{"formula": "Cd13Sb10", "sg": "P1", "xc": "r2SCAN+rVV10", "ΔHf [eV/atom]": 0.0}
{"formula": "Pd2BeI", "sg": "P4/nmm, No. 129", "xc": "r2SCAN+rVV10", "net magnetic moment μ [Bohr magnetons per atom]": 0.0}
{"formula": "NiCoTe2", "sg": "P-3m1, No. 164", "case": "non-spin-polarized", "xc": "DFT-r2SCAN", "bulk modulus [GPa]": 112}
{"formula": "NaTlRe2O8", "sg": "I-4, No. 82", "xc": "DFT-r2SCAN", "net magnetic moment μ [Bohr magnetons per atom]": 0.0}